* Pb2O3 (P21/c), (001) surface, 7.2 Å film: DFT (LDA) ionization energy 5.87 eV
* KLi2Sb, (010) film, about 14 Å thick (on the ordered crystal's own axes): HISS+SOC ionization energy 3.35 eV